DFT results

HSE06 on r2SCAN geometries run on a-InGaZnO4 (cooling rate 270 K/ps), In atom (bonded to 6 O; 3.97 Å from the defect) at an O vacancy holding one H (charge -1; as H on metal; the missing O was bonded to 2 In and 2 Ga; nearest metals Ga at 2.1 Å, In at 2.4 Å, Ga at 2.4 Å, In at 2.8 Å and In at 3.2 Å) (remark: such values missed their lab check, which had only other elements; a learned potential made the glass; it may ionize in a larger cell; metals trap two of the electrons, and in HSE06 such forms are almost never as stable as charge +1; includes a lasting rearrangement of the glass) finished: nuclear quadrupole interaction constant C_Q(¹¹⁵In) = 199 MHz